First-principles data

Formula, System, Functional, Remark, Result
Cu(H2O)4+ + CH3S- = Cu(CH3S)(H2O)2 + 2 H2O (in aqueous solution), "ligand, in any protonation state: methanethiolate", PBE0-D3(BJ)/SMD//B3LYP-D4 with 12 explicit outer waters, the same calculation in ωB97M-V/SMD missed its lab check; the method's mean absolute error on like measurements is 2.2 log units; a structure keeps a stray imaginary mode, log10 of the association constant at 25 °C 11.5
gas-phase dissociation WCp2H → WCpH + Cp, -, r²SCAN-D4//ωB97X-D3(BJ), not checked against measurements, 0 K bond dissociation energy 5.24 eV
IrF6(ads) on Ir(211), -, rev-vdW-DF2, "some starts fell apart, so it may be short-lived", shortest iridium-iridium bond from adsorbate to surface 2.70 Å; nearest-neighbour F_ads–Ir_surf distance 2.04 Å; d_max(Ir-F) within the adsorbate 2.12 Å
gaseous BH2(OH), name: hydroxyborane, ωB97M-V without VV10//ωB97X-D3(BJ), -, permanent dipole moment 1.54 D